## CoNbO2S2 in Pm, at 8 GPa
PET-OMat-S (machine-learned potential) results
mean atomic volume: 13 Å³/atom